Computed values

## Ag₂Cr₂SnS₆ (C2/m), ordered, space group C2/m, 67% unlike pairs
DFT-PBEsol results
volume per atom: 21.6 Å3/atom

## Be₅Fe (F4̄3m), -1.5% [001] uniaxial strain
DFT-r2SCAN results
volume per atom: 8.4 Å3/atom